| formula | symmetry | functional | remark | excess enthalpy over a mechanical mixture of P31m Si$_2$SnGe and P31m Si$_2$SnC [meV per atom] |
|---|---|---|---|---|
| Si$_6$Sn$_3$Ge$_2$C | P3 | PW91 | doubtful: it includes the strain energy of another functional's geometry | 29.72 |